Calculated properties

Cu(111) + 27.3 O/nm² (adsorbed on the bare surface) (0.66 nm² cell) was studied in r²SCAN+rVV10 (remark: a rebuilt layer, which a real surface needn't reach), where its nbb,broken per simulation cell equals 77. Within r²SCAN on r²SCAN+rVV10 geometries, a surface O atom (bonded to Si, and to Mo of the adsorbate; 0.3 Å below the adsorbate-free surface's top heavy atom) beside the adsorbed product of the step O-Mo(NMe2)3* → O-MoH(NMe2)2* + MeN=CH2 (earlier: Mo(NMe2)4 binds at O-H and loses NMe2 as HNMe2) on α-cristobalite SiO2(101) surface with 4.9 single silanol groups per nm² (coverage 0.61 per nm²) (remark: not fully relaxed in its magnetic state; the product may have lower forms) is found to have an initial-state Bader charge of O (no core hole) of -1.42 e and a Bader charge of O with the core hole (hole charge included) of -0.84 e.